Simulation summary

Ru deposition on an Ru(101̄1) substrate by thermal ALD with sequential exposures to Ru(1,3-C6H8)(CO)₃ and H₂ (doses: 10 Pa for 2 s then 100 Pa for 10 s, with 5 s purges, chd: 1,3-cyclohexadiene) was studied in a mean-field microkinetic model on RPBE//rev-vdW-DF2 (worse than guessing on published processes) (remark: this model missed its lab check; the precursor already loosens a ligand as it lands; the model has no sink for the precursor's carbon, so any that stays limits growth; no sign that the precursor is stable; near this end, growth that counts as self-limited may still rise with the dose; near this end, a gap in growth may be false, as a full layer can jam in the model), where its top of the ALD temperature window over a 50 to 400 °C sweep equals 275 °C.